DFT results

SevenNet-l3i5 (machine-learned potential) predicts that Mg2GaAl3O8 (R3m) (remark: without LO-TO splitting) has a highest optical phonon frequency at Γ of 739 1/cm.
vdW-DF2 predicts that ordered Mg0.25Zn0.25Hg0.5Se0.25Te0.75 (No. 39) (remark: doubtful: it includes the strain energy of another functional's geometry) has a ΔEf of -0.4 eV/atom.
HSE06 predicts that Cd4 Mn1 Pd5 (No. 123) (remark: not the ground state) has a theoretical bandgap of 0.0 eV.
PBEsol+DMFT predicts that Ru4 Si6 Y1 (No. 121) has a maximum long-time d-shell magnetic moment in the paramagnetic phase of 0.032 μB, a max. instantaneous d moment of 1.418 μB and a m*/m_band of 1.068.
rev-vdW-DF2 predicts that ordered MgGeSe1.5Te1.5 (No. 8) (+1% (001) biaxial strain) has a volume per atom of 27 Å³/atom.
WC predicts that Ag2 Cl6 K1 P1 (No. 146) (+3% (0001) biaxial strain) has a me* of 1.15 m_e.
HSE06 predicts that Sc2OsAu (P4/mmm) has a DOS within ~0.2 eV of EF of 0.345 states/eV per atom, an avg. Fermi velocity vF of 7.348 10⁵ m/s, a Voigt–Reuss–Hill shear modulus of 57.42 GPa, a Young's modulus (Voigt–Reuss–Hill average) of 150.6 GPa, a second-order elastic constant C11 of 239.9 GPa and a second-order elastic constant C12 of 86.71 GPa.
r2SCAN+D3(BJ) predicts that CrO2Cl2 (P21) (at 0.5 GPa) has a volume per atom of 20 Å³/atom.
HSE12s predicts that Au3 Cu2 Sn1 (No. 65) has an incompressibility of 113 GPa.
rVV10 predicts that C2H6Hg2O6S2 (C2/c) (at 6 GPa) (remark: without LO-TO splitting) has a highest optical phonon frequency at Γ of 3128 1/cm.
TASK predicts that CdAl4Sb4Se (R3m) has a me* of 0.21 m_e.
SevenNet-0 (machine-learned potential) predicts that alpha-UO3 (No. 164) has a total-energy difference E − E_P212121 of 51.56 meV/atom.